| Crystal | Space group | System | Theory | Remark | Result |
|---|---|---|---|---|---|
| HgO₆TeW | P4̄2₁m | bismuth-on-tellurium substitution, 1 in every 4 substituted | DFT-PBE | - | net spin magnetic moment per cell 0.994 μ_B; max. atomic spin moment ms 0.091 μ_B |
| ordered CdS₀.₅Se₀.₅ | P3m1 | neutral vacancy on the cadmium sublattice (next to 4 S), 32-atom host supercell | DFT-PBEsol | doubtful: the moment doesn't fit the electron count, so bands are partly filled on this k-mesh | net spin magnetic moment per cell 0.610 μ_B; max. atomic spin moment ms 0.071 μ_B |
| Al₂AsInP₂ | P3m1 | lead-on-indium substitution, 1 in every 4 substituted | rSCAN | doubtful: the moment doesn't fit the electron count, so bands are partly filled on this k-mesh | net spin magnetic moment per cell 0.778 μ_B; max. atomic spin moment ms 0.098 μ_B |
| Cr₂F₆KTl | Fm3̄m | lead-on-thallium substitution, 1 in every 4 substituted | RPBE | - | net spin magnetic moment per cell 33 μ_B; max. atomic spin moment ms 3.865 μ_B |
| ordered Hf₀.₂₅Ti₀.₇₅O₂ | P2/m | chlorine-on-oxygen substitution (site 3 of 4), dopant: Cl, 12.5% | MS2 | - | net spin magnetic moment per cell 1 μ_B; max. atomic spin moment ms 0.359 μ_B |
| AlSb | F4̄3m | neutral vacancy on the antimony sublattice, 32-atom host supercell | vdW-DF | doubtful | net spin magnetic moment per cell 0.500 μ_B; max. atomic spin moment ms 0.075 μ_B |
| LaY2AlO6 | R3 | N substituting for O (next to 1 Al, 1 La and 2 Y), 16.7% N | DFT-PBEsol | - | net spin magnetic moment per cell 1 μ_B; max. atomic spin moment ms 0.479 μ_B |
| BiLaO₆Sc₂ | R3 | neutral vacancy on the scandium sublattice (site 2 of 2), 30-atom host supercell | revPBE | - | net spin magnetic moment per cell 1 μ_B; max. atomic spin moment ms 0.163 μ_B |
| AlGa₅N₃P₃ | P3m1 | neutral vacancy on the gallium sublattice (site 5 of 5), 48-atom host supercell | DFT-PBEsol | doubtful | net spin magnetic moment per cell 0.949 μ_B |
| Mo₃S₅Se | - | bromine-on-sulfur substitution (site 1 of 3) in a sheet, dopant: Br, 20% | hybrid DFT (HSE06) | doubtful | net spin magnetic moment per cell 0.333 μ_B; max. atomic spin moment ms 0.069 μ_B |
| Hf2Sn2S3Se5 | Pm | neutral Se vacancy (site 4 of 5), 24-atom cell | PBE+D3(BJ) | doubtful | net spin magnetic moment per cell 0.218 μ_B; max. atomic spin moment ms 0.036 μ_B |
| Fe₂LaO₆Sr | R32 | neutral lanthanum on the iron site, 40-atom host supercell | HSEsol | - | net spin magnetic moment per cell 25 μ_B; max. atomic spin moment ms 3.766 μ_B |
| GaLaTe₃ | P3m1 | neutral vacancy on the lanthanum sublattice, 35-atom host supercell | PBE+D3(BJ) | doubtful | net spin magnetic moment per cell 0.454 μ_B; max. atomic spin moment ms 0.104 μ_B |
| O₄ScTa | I4̄m2 | fluorine-on-oxygen substitution (next to 1 Sc and 2 Ta), dopant: F, 25% | LDA (VWN) | doubtful | net spin magnetic moment per cell 0.092 μ_B; max. atomic spin moment ms 0.044 μ_B |
| beta-N₄Si₃ | - | neutral vacancy on the silicon sublattice, 28-atom host supercell | DFT-PBEsol | doubtful: the moment doesn't fit the electron count, so bands are partly filled on this k-mesh | net spin magnetic moment per cell 3.75 μ_B; max. atomic spin moment ms 0.346 μ_B |
| In2GaAlN4 | Pm | Mg substituting for Al, 1 in 4 | DFT-PBE | doubtful | net spin magnetic moment per cell 0.290 μ_B; max. atomic spin moment ms 0.028 μ_B |
| Sr2Co2O5 | P4/mmm | neutral Sr vacancy, 36-atom cell | DFT-PBE | - | net spin magnetic moment per cell 23.2 μ_B; max. atomic spin moment ms 2.240 μ_B |
| Al₃O₆Sc | R3 | zirconium-on-scandium substitution, 1 in every 4 substituted | mBJ | - | net spin magnetic moment per cell 1 μ_B; max. atomic spin moment ms 0.704 μ_B |
| ordered W₀.₅Mo₀.₅Se₀.₇₅Te₁.₂₅ | P3m1 | arsenic-on-tellurium substitution (site 4 of 5), dopant: As, 6.67% | DFT-PBE | doubtful | net spin magnetic moment per cell 0.000 μ_B; max. atomic spin moment ms 0.000 μ_B |
| BaHfO₂S | P4mm | neutral vacancy on the hafnium sublattice, 30-atom host supercell | DFT-PBEsol | doubtful: the moment doesn't fit the electron count, so bands are partly filled on this k-mesh | net spin magnetic moment per cell 3.698 μ_B; max. atomic spin moment ms 0.794 μ_B |
| ordered Sc₀.₅Ga₀.₂₅Al₀.₂₅N | I4̄ | neutral vacancy on the gallium sublattice, 32-atom host supercell | DFT-PBEsol | doubtful: the moment doesn't fit the electron count, so bands are partly filled on this k-mesh | net spin magnetic moment per cell 0.873 μ_B; max. atomic spin moment ms 0.136 μ_B |
| C | - | boron at a substitutional site in a sheet, dopant: B, 12.5% | PW91 | doubtful | net spin magnetic moment per cell 0.166 μ_B; max. atomic spin moment ms 0.070 μ_B |
| ordered AlAs₀.₅Sb₀.₅ | P3m1 | neutral vacancy on the antimony sublattice, 36-atom host supercell | hybrid DFT (HSE06) | doubtful | net spin magnetic moment per cell 0.244 μ_B; max. atomic spin moment ms 0.015 μ_B |
| CdSnMoO6 | P312 | neutral H interstitial, 27-atom cell | DFT-PBE | - | net spin magnetic moment per cell 1 μ_B; max. atomic spin moment ms 0.312 μ_B |